tetragonal Al5PtCo4(110) surface in P4/mmm, 4.0 Å thick film; DFT-PBEsol; density of states N(E) averaged over approximately EF ± 0.2 eV: 1.130 states/eV per atom; spin polarisation in the vicinity of the Fermi level: -38.73 %; maximum spin magnetic moment on a single atom: 1.079 Bohr magnetons
trigonal PbCa2Br6 in P-31m; PBEsol+D3(BJ); calculated lowest direct band-gap energy E_dir: 3.679 eV
CaZnP in C2/m, (001) surface, 12.5 Å film; DFT-r2SCAN; E_vac − E_VBM: 3.01 eV
monoclinic CoC14N2H18O5 in Pm, chlorine incorporated on the oxygen sublattice (site 1 of 5), site fraction 1/5; rVV10; total spin moment per cell: 2 Bohr magnetons; maximum spin magnetic moment on a single atom: 2.288 Bohr magnetons
TiRuIrSn in I-4m2, neutral Ir-on-Ru antisite, 32-atom cell, from the pure elements; DFT-r2SCAN; E_f: -0.14 eV
orthorhombic sodium tantalate in Cmcm, neutral vacancy on the oxygen sublattice (site 3 of 3), supercell of 40 atoms; DFT-HSE06 (remark: doubtful); total spin moment per cell: 2 Bohr magnetons
trigonal Ag6SrBa2 in P-31m, neutral antisite strontium on the barium sublattice, supercell of 27 atoms; TM; density of states N(E) averaged over approximately EF ± 0.4 eV: 0.426 states/eV per atom
trigonal ZrHf4SSe9 in P3m1, neutral antisite zirconium on the hafnium sublattice (site 3 of 4), supercell of 45 atoms; rVV10; calculated largest gap near EF: 0.395 eV; calculated HOMO-LUMO energy gap ΔEHL: 0.395 eV
orthorhombic Pt5RhV2 in Pbam, gold incorporated on the platinum sublattice (site 1 of 3), site fraction 1/20; DFT (LDA); density of states N(E) averaged over approximately EF ± 0.4 eV: 1.062 states/eV per atom; spin polarisation in the vicinity of the Fermi level: 57.94 %; total spin moment per cell: 7.992 Bohr magnetons; maximum spin magnetic moment on a single atom: 1.289 Bohr magnetons
orthorhombic Ti2CaO4 in Cmcm, chromium incorporated on the calcium sublattice, site fraction 1/6; DFT-HSE06 (remark: doubtful: it includes the strain energy of another functional's geometry); ΔE_sub: 0.31 eV
tetragonal Cs2IBr3F2 in I4mm; DFT-r2SCAN; average electron effective mass: 0.48 m_e
VRuGa in I4mm, W substituting for V, 1 in 9; HSE12; density of states N(E) averaged over approximately EF ± 0.4 eV: 0.295 states/eV per atom